First-principles data

DFT-PBEsol predicts that MnCoNi2 in Pmmm (-1.6% biaxial strain in the (001) plane) (remark: not the ground state; doubtful) has a minimum distance from Ni to its nearest neighbors of 2.430 angstrom.
DFT-PBE predicts that Ni₅Au₂ in C2/m has a minimum distance from Ni to its nearest neighbors of 2.565 angstrom and a longest Ni–X distance (X = first-shell neighbor) of 2.760 angstrom.
DFT-PBEsol gives Co₃Ni₃Sn₄S₄ in Cm a minimum distance from Ni to its nearest neighbors of 2.144 angstrom and a longest Ni–X distance (X = first-shell neighbor) of 2.177 angstrom.
DFT-PBEsol gives Ni3Sn4 in C2/m a minimum distance from Ni to its nearest neighbors of 2.513 angstrom and a longest Ni–X distance (X = first-shell neighbor) of 2.729 angstrom.